We ran HSE06 on r2SCAN+rVV10 geometries on Be-substituted Pbca HfO<sub>2</sub> (antipolar orthorhombic), Be/(all cations) = 3.12%, compensating O vacancy site fraction = 1.56% (lattice-matched to the polar phase's (111) plane under +2% biaxial strain, own minimum-energy orientation, cation disorder from a single Hf<sub>31</sub>BeO<sub>63</sub> SQS) (remark: not checked against measurements) and found that its HOMO energy relative to the polar Pca2_1 film, anion-aligned is 0.00 eV and its conduction-band offset relative to the polar Pca21 film (anion-aligned) is -0.31 eV.